hydroxylated wurtzite ZnO(0001) (5.6 bridging OH/nm²), surface Zn atom (bonded to 4 O; 1.2 Å below the adsorbate-free surface's top heavy atom; one of 4 alike) beside reacted SiMe3Cl (split into C3H9Si (on O) and Cl (on Zn)), surface coverage 0.92 nm⁻² / r2SCAN ΔSCF on r2SCAN+rVV10 geometries (remark: its lab check passed, but had no case like this; the slab has an unscreened polarization field; other products may be lower) / final-state (screening) part of the Zn 2p3/2 shift (relative to the substrate's own line): 0.29 eV